Simulation summary

## Al on In's site near the interface of amorphous HfO2 on amorphous In2O3, 3.0 Å into the amorphous In2O3 from interface 1
hybrid DFT (HSE06) results
remark: one site in one model; a metastable level; the glass itself may hold the carrier; this method missed its lab check
+1/0 trap level above the valence band edge of amorphous In<sub>2</sub>O<sub>3</sub>: 0.96 eV